First-principles data

wurtzite AlN (P63mc), Co on Al's site, charge +2 | r2SCAN meta-GGA | displacement of Co from the lattice site 0.02 Å